At the DFT (r2SCAN) level, ErNiSb2 (P4/nmm) shows a crystallographic density D$_x$ of 8.98 g/cm3, an energy relative to competing phases of 74 meV per atom and an electronic DOS g(E$_F$) of 0.56 per eV per atom.
According to BEEF-vdW, tetragonal ScCu$_2$Si$_2$ (I4/mmm) has a crystallographic density D$_x$ of 5.11 g/cm3 and an electronic DOS g(E$_F$) of 0.22 per eV per atom.
At the DFT (r2SCAN) level, Na2SiTeO6 (R3) shows a crystallographic density D$_x$ of 4.35 g/cm3 and a crystal binding energy relative to isolated atoms of 4.59 eV/atom.
At the r2SCAN+rVV10 level, Ca2(O2)Cl2 (C2/m) shows a crystallographic density D$_x$ of 2.59 g/cm3, an energy relative to competing phases of 64 meV per atom and a crystal binding energy relative to isolated atoms of 4.60 eV/atom.
At the DFT (r2SCAN) level, tetragonal KBa$_2$PdH$_5$ (I4/mcm) shows a crystallographic density D$_x$ of 4.20 g/cm3, an energy relative to competing phases of 50 meV per atom and a crystal binding energy relative to isolated atoms of 2.80 eV/atom.
At the DFT (r2SCAN) level, BaCdZnF6 (Cmcm) shows a crystallographic density D$_x$ of 5.67 g/cm3, an energy relative to competing phases of 41 meV per atom and a crystal binding energy relative to isolated atoms of 4.16 eV/atom.
At the r2SCAN+rVV10 level, beta-HfNI shows a crystallographic density D$_x$ of 8.58 g/cm3, an energy relative to competing phases of 40 meV per atom and a crystal binding energy relative to isolated atoms of 5.95 eV/atom.
At the DFT (r2SCAN) level, tetragonal Al$_3$BAs$_4$O$_{16}$ (I-4) shows a crystallographic density D$_x$ of 3.04 g/cm3, an energy relative to competing phases of 18 meV per atom and a crystal binding energy relative to isolated atoms of 5.15 eV/atom.
According to DFT (r2SCAN), beta-AgAlO$_2$ has a crystallographic density D$_x$ of 5.44 g/cm3, an energy relative to competing phases of 83 meV per atom and a crystal binding energy relative to isolated atoms of 5.14 eV/atom.
At the DFT (PBE) level, hexagonal ScAuSi (P-6m2) shows a crystallographic density D$_x$ of 8.34 g/cm3, an energy relative to competing phases of -65 meV per atom, a crystal binding energy relative to isolated atoms of 4.67 eV/atom and an electronic DOS g(E$_F$) of 0.21 per eV per atom.
According to DFT (r2SCAN), trigonal MgTa$_2$O$_6$ (P-31m) has a crystallographic density D$_x$ of 7.63 g/cm3, an energy relative to competing phases of 92 meV per atom and a crystal binding energy relative to isolated atoms of 6.90 eV/atom.
According to r2SCAN+rVV10, tetragonal CsCuZnS$_2$ (I-4m2) has a crystallographic density D$_x$ of 4.95 g/cm3, an energy relative to competing phases of 13 meV per atom and a crystal binding energy relative to isolated atoms of 3.49 eV/atom. Measurements on CsCuZnS2 (phase not stated) find a density of 4.78 g/cm³ (calculated from X-ray cell).
At the DFT (r2SCAN) level, tetragonal PaCoSi$_3$H (I4mm) shows a crystallographic density D$_x$ of 7.91 g/cm3, a crystal binding energy relative to isolated atoms of 4.96 eV/atom and an electronic DOS g(E$_F$) of 0.231 per eV per atom.
At the vdW-DF-cx level, IF5 (I4) shows a crystallographic density D$_x$ of 3.60 g/cm3 and an energy relative to competing phases of 6 meV per atom. In experiments on IF5 (C2/c), the density is 3.75 g/cm³ (273 K).
At the r2SCAN+rVV10 level, rhombohedral BaUO$_4$ (R-3m) shows a crystallographic density D$_x$ of 8.21 g/cm3, an energy relative to competing phases of 64 meV per atom and a crystal binding energy relative to isolated atoms of 6.69 eV/atom. When BaUO4 (orthorhombic, Pbcm) is measured, the density is 7.56 g/cm³ (298 K).
According to DFT (r2SCAN), Sr5La7Cu12O36 (P-42m) has a crystallographic density D$_x$ of 6.75 g/cm3, an energy relative to competing phases of 37 meV per atom, a crystal binding energy relative to isolated atoms of 5.07 eV/atom and an electronic DOS g(E$_F$) of 0.21 per eV per atom.
According to DFT (r2SCAN), monoclinic CaCd$_2$TeO$_6$ (Pc) has a crystallographic density D$_x$ of 6.40 g/cm3, an energy relative to competing phases of 8 meV per atom and a crystal binding energy relative to isolated atoms of 4.10 eV/atom.
According to DFT (r2SCAN), cubic Laves phase UAl$_2$ has a crystallographic density D$_x$ of 8.20 g/cm3, an energy relative to competing phases of 9 meV per atom, a crystal binding energy relative to isolated atoms of 4.49 eV/atom and an electronic DOS g(E$_F$) of 0.87 per eV per atom. In experiments on UAl2 (Fd-3m), the density is 8.3 g/cm³ (cubic, theoretical density).
According to r2SCAN+rVV10, rhombohedral Rb$_3$Cu$_3$As$_2$ (R-3m) has a crystallographic density D$_x$ of 4.70 g/cm3, an energy relative to competing phases of 0 meV per atom and a crystal binding energy relative to isolated atoms of 2.98 eV/atom.
According to DFT (r2SCAN), ScRh4Tl4 (R-3m) has a crystallographic density D$_x$ of 12.39 g/cm3, an energy relative to competing phases of 67 meV per atom, a crystal binding energy relative to isolated atoms of 4.03 eV/atom and an electronic DOS g(E$_F$) of 0.58 per eV per atom.
According to r2SCAN+rVV10, orthorhombic ZrTeI (Pmn2$_1$) has a crystallographic density D$_x$ of 5.98 g/cm3, an energy relative to competing phases of 73 meV per atom, a crystal binding energy relative to isolated atoms of 4.33 eV/atom and an electronic DOS g(E$_F$) of 0.27 per eV per atom.
At the rev-vdW-DF2 level, 6R-PbI$_2$ shows a crystallographic density D$_x$ of 5.97 g/cm3 and an energy relative to competing phases of -632 meV per atom. In the lab, PbI2 (hexagonal, P-3m1) shows a density of 6160 kg/m³ (298 K).
At the r2SCAN+rVV10 level, cubic Hf$_2$RePd (Fm-3m) shows a crystallographic density D$_x$ of 15.45 g/cm3, an energy relative to competing phases of 58 meV per atom, a crystal binding energy relative to isolated atoms of 7.01 eV/atom and an electronic DOS g(E$_F$) of 0.73 per eV per atom.
At the optB88-vdW level, trigonal B$_2$SeS (P3m1) shows a crystallographic density D$_x$ of 3.61 g/cm3.